1. (010) ordered Sn0.25Si0.75 surface (Fmm2), film thickness: 4.8 Å, termination: H: r²SCAN ionisation energy 5.14 eV
2. (11-20) ordered Mg0.5Zn0.5O surface (P3m1), 9.9 Å slab: PBE+D3(BJ) ionisation energy 5.78 eV
3. clausthalite (PbSe), (001) surface plane, 12.2 Å slab: HSE06@PBE ionisation energy 4.63 eV
4. (110) ordered Hf0.5Zr0.5O2 surface (I41/a), 5.4 Å slab: GGA-PBE ionisation energy 5.07 eV
5. (11-20) Tl3Cl2I surface (P-6m2), 6.9 Å slab: PBE0@PBE ionisation energy 6.37 eV
6. SnO2 (P42/nmc), (100) surface, 7.2 Å film: LDA ionisation energy 7.05 eV [observed: SnO2 (P42/mnm): ionisation energy 7.9 eV (valence band maximum relative to vacuum)]
7. Rb2CO3 (P63/mcm), (10-11) surface, 4.1 Å film: GGA-PBE ionisation energy 3.37 eV
8. ruthenium arsenide RuAs4 (P21/c), (010) surface plane, 10.2 Å slab: GGA-PBE ionisation energy 4.77 eV
9. Al2NP (P3m1), (11-20) surface, 5.2 Å film: GGA-PBE ionisation energy 5.38 eV
10. lead zirconium bromide PbZrBr6 (P312), 2D form, 1 ML: rev-vdW-DF2 ionisation energy 7.10 eV
11. Ga6Se3TeS2, 2D form: r²SCAN (remark: doubtful) ionisation energy 6.07 eV
12. Cd3MgZn2O6 (P31m), (10-10) surface, 15.2 Å film: GGA-PBEsol ionisation energy 5.82 eV